When triclinic BAsO$_3$ (P$\bar{1}$, triclinic) is calculated with r2SCAN+rVV10, the bulk elastic modulus is 27 GPa. We ran r2SCAN+rVV10 on CaLa2MgN (P4/mmm) and found that its ε″ (interband, 0.5 eV) is 47, its ε″ (interband, 0.75 eV) is 25, its ε″ (interband, 1 eV) is 17, its ε″ (interband, 1.25 eV) is 11, its ε″ (interband, 1.5 eV) is 11 and its ε″ (interband, 2 eV) is 12.